Computed values

monoclinic PtCoNi2Ge4 [Pm]
functional: DFT (LDA)
remark: doubtful: it includes the strain energy of another functional's geometry
energy of mixing from PtNi3Ge4 and PtCo3Ge4 in the Pm structure: -17.38 meV/atom